First-principles data

Q: What does r²SCAN+rVV10 give for an N atom (in C9H24HfN3; bonded to 2 C and Hf; one of 3 alike) of the adsorbed product of the step N-H* + Hf(NEtMe)4 → N-Hf(NEtMe)3* + HNEtMe on Si(100)-(2×1) with one NH₂ and one H coadsorbed on each dimer in a non-alternating arrangement along the row (coverage 0.85 per nm²) (remark: the product may have lower forms)?
A: The d_min(N–C) is 1.45 angstrom, the maximum bond distance r_max(N–C) is 1.46 angstrom, the length of the N–Hf bond is 2.07 angstrom and the vertical distance above the highest heavy atom of the adsorbate-free surface is 1.8 angstrom.

Q: What does DD-r²SCAN give for a Fe interstitial defect (Feᵢ) in quartz (SiO₂) [P3₂21] (net spin 3 μB at charge -1 and 2 μB at charge -2, in a metastable form at charge -1) (remark: such values missed their lab check)?
A: The PL band width W(0 K) for hole capture by the -2 state is 0.54 eV.